Computed values

freestanding (001)-oriented tetragonal Hf₀.₅Zr₀.₅O₂ (P42/nmc) thin film with a thickness of 6 cation layers, indexed on a 3.6 × 3.6 × 5.2 Å cell, Hf and Zr in alternate planes, with 2 NH3 taken up on each face per 26 Å² cell by HSE06 on r2SCAN+rVV10 geometries (remark: not checked against measurements; the lowest empty level may be a vacuum state; it may have no barrier to the lower form; sensitive to the arrangement of H; only metastable; the k-mesh can miss a band edge) → electron affinity χ (two-surface average) 0.64 eV, computed VBM–CBM gap (counting any surface states) 4.40 eV
a free-standing (001) film of 12 cation layers cut from monoclinic (P21/c) HfO2, bare by r2SCAN+rVV10 (remark: not checked against measurements; the k-mesh can miss a band edge) → χ (bulk CBM, two-surface average) 3.19 eV
freestanding (001)-oriented tetragonal ZrO₂ (P42/nmc) thin film with a thickness of 6 cation layers, indexed on a 3.6 × 3.6 × 5.2 Å cell, bare by one-shot HSE06 on r2SCAN+rVV10 orbitals and geometries (remark: not checked against measurements; the k-mesh can miss a band edge) → χ (bulk CBM, two-surface average) 3.04 eV
unsupported (100) thin film of brookite-phase TiO₂ with 3 cation layers, indexed on a 9.2 × 5.4 × 5.1 Å cell, bare by one-shot HSE06 on r2SCAN+rVV10 orbitals and geometries (remark: not checked against measurements; one-shot gaps come out too wide in this compound; the k-mesh can miss a band edge) → electron affinity Eea of the termination with the higher vacuum energy, using the bulk conduction band edge 4.66 eV, electron affinity from the bulk CBM at the surface with the lower vacuum level 4.48 eV
unsupported (101̄0) slab of corundum-type α-Al₂O₃ (space group R3̄c) containing 9 cation layers, indexed on a 4.8 × 4.8 × 13.0 Å cell, bare by r2SCAN+rVV10 (remark: not checked against measurements; the k-mesh can miss a band edge) → χ (bulk CBM, two-surface average) 0.70 eV